Computed values

compound & system & theory & remark & grafting energy per molecule from the vapour onto the ungrafted surface (favourable when negative) [eV] \\
\hline
clean tetragonal W₂N(001) with the β-Mo₂N structure & ordered monolayer of the thiol C4H10S (R-SH → RS* + ½ H2, R = butyl), 2-molecule cell, 3.64 molecules/nm² & optB88-vdW on rev-vdW-DF2 geometries & not checked against measurements; the uncoated surface has a lower, rebuilt form & -2.60 \\